| crystal | symmetry | system | method | DOS within ~0.4 eV of E<sub>F</sub> [states/eV per atom] |
|---|---|---|---|---|
| Ta<sub>5</sub>VRhNi | P1 | - | optPBE-vdW | 0.890 |
| Bi<sub>2</sub>Sn<sub>3</sub>Sb<sub>6</sub> | R3m | at 0.5 GPa | vdW-DF3-opt1 | 0.397 |